Simulation summary

MgFe2B2 [I4/mmm], on the lattice of LuFe2B2 | PBE | electronic density of states near the Fermi level (within about 0.2 eV): 0.455 states/eV per atom | spin polarization around the Fermi energy: -1.56 % | maximum local spin moment: 1.539 Bohr magnetons
Co7Fe3 [Amm2, No. 38], (001) plane strained biaxially by +1% | PBEsol | electronic density of states near the Fermi level (within about 0.2 eV): 1.236 states/eV per atom | spin polarization around the Fermi energy: -46.77 % | maximum local spin moment: 2.370 Bohr magnetons | energy relative to the unstrained structure: 1.877 meV per atom | ⟨σ_∥⟩ (tension positive): 3.038 GPa
Ti2MoSi6 [P-3m1, No. 164], P = 5 GPa | RPBE+SOC | electronic density of states near the Fermi level (within about 0.2 eV): 0.371 states/eV per atom
Ti2PtAg [P4/mmm] | RPBE | electronic density of states near the Fermi level (within about 0.2 eV): 1.373 states/eV per atom
NbRuN2 [P4/mmm, No. 123], P = 12 GPa | SCAN | electronic density of states near the Fermi level (within about 0.2 eV): 0.274 states/eV per atom | Fermi-surface average of v_F: 6.425 10⁵ m/s
chromium antimonide [Pnma, No. 62], P = 10 GPa | PBE | electronic density of states near the Fermi level (within about 0.2 eV): 0.453 states/eV per atom | spin polarization around the Fermi energy: -31.15 % | maximum local spin moment: 2.578 Bohr magnetons | enthalpy difference with respect to the P63/mmc structure: -12.31 meV per atom; vs expt.: CrSb (B8_1 (NiAs type), P63/mmc) at ambient pressure: ordered moment = 2.7 μB (for Cr, given as 2S, below Neel point, neutron diffraction)
CdZrH3 [Cmcm, No. 63] | PBEsol | electronic density of states near the Fermi level (within about 0.2 eV): 0.250 states/eV per atom
CoRuV2Si2 [R-3m, No. 166] | LDA | electronic density of states near the Fermi level (within about 0.2 eV): 0.979 states/eV per atom
ScBe5 [P6/mmm, No. 191], (0001) plane strained biaxially by -1.5% | LDA | electronic density of states near the Fermi level (within about 0.2 eV): 0.282 states/eV per atom | energy relative to the unstrained structure: 3.830 meV per atom | ⟨σ_∥⟩ (tension positive): -4.276 GPa
VTiZr2Si4 [Pmmm, No. 47], P = 7.5 GPa | SCAN | electronic density of states near the Fermi level (within about 0.2 eV): 0.443 states/eV per atom
NbTiN2 [P4/mmm, No. 123], (001) plane strained biaxially by +0.75% | PBE | electronic density of states near the Fermi level (within about 0.2 eV): 0.480 states/eV per atom | Fermi-surface average of v_F: 7.646 10⁵ m/s | energy relative to the unstrained structure: 1.909 meV per atom | ⟨σ_∥⟩ (tension positive): 4.921 GPa
NbTiSiGe [Pmm2, No. 25], (001) plane strained biaxially by +2% | r2SCAN | electronic density of states near the Fermi level (within about 0.2 eV): 0.511 states/eV per atom | energy relative to the unstrained structure: 12.28 meV per atom | ⟨σ_∥⟩ (tension positive): 5.978 GPa